First-principles data

intermediate in the aqueous cleavage of the In-O bond of In(OH)2(H2O)-OSn(OH)3 (a cluster model of an oxide of In, Ga, Zn or Sn, such as IGZO or ITO) by HCl, 3 further explicit waters, etchant at 1 mol/L, its parts already together, a path on which the metal first binds the new group; at this point: with the bond whole and a new group other than water on the metal / B3LYP-D4/C-PCM / In-O bond distance (bond to the leaving group) 2.189 angstrom / new In–Cl bond length 2.489 angstrom / entering group–reaction centre–leaving group bond angle 89 °
the second intermediate in the aqueous cleavage of the In-O bond of [In(OH)3-OSi(OH)3]⁻ (a cluster model of a silicate of In) by H3PO4, 3 further explicit waters, etchant at 1 mol/L, a path on which the metal first binds the new group; at this point: with the bond whole and a new group other than water on the metal / B3LYP-D4/C-PCM / In-O bond distance (bond to the leaving group) 2.328 angstrom
gaseous In(O2CH)3, name: tris(formato)indium / ωB97X-D3(BJ) / center-to-ligand In-O separation 2.197 angstrom / min ∠O-In-O 60 ° / max. bond angle O-In-O 151 °
first transition state in the aqueous cleavage of the In-O bond of In(OH)2(H2O)-OZn(OH)(H2O)2 (a cluster model of an oxide of In, Ga, Zn or Sn, such as IGZO or ITO) by HF, 3 further explicit waters, etchant at 1 mol/L, a path on which the metal first binds the new group; at this point: In-F forms / B3LYP-D4/C-PCM / In-O bond distance (bond to the leaving group) 2.160 angstrom / unsigned wavenumber of the imaginary mode 86 cm⁻¹ / length of the forming In–F bond 2.938 angstrom / angle between the incoming and leaving groups at the reaction center 75 °
second intermediate in the aqueous cleavage of the In-O bond of In(OH)2(H2O)-OSn(OH)3 (a cluster model of an oxide of In, Ga, Zn or Sn, such as IGZO or ITO) by oxalic acid, 3 further explicit waters, etchant at 1 mol/L, a path on which the metal first binds the new group; at this point: with the bond whole and a new group other than water on the metal / B3LYP-D4/C-PCM / In-O bond distance (bond to the leaving group) 2.202 angstrom
gaseous In(OiPr)2, name: diisopropoxoindium / ωB97X-D3(BJ) / center-to-ligand In-O separation 2.008 angstrom / θ_O-In-O 109 °
aqueous InF2(H2O)-OIn(OH)2(H2O), before any attack on the bond shown by the dash, its lowest tautomer has a proton moved / B3LYP-D4/C-PCM / In-O bond distance (bond to the leaving group) 2.104 angstrom
In(OH)F(H2O)-OIn(OH)2(H2O)(aq), before any attack on the bond shown by the dash, its lowest tautomer has a proton moved / B3LYP-D4/C-PCM / In-O bond distance (bond to the leaving group) 2.131 angstrom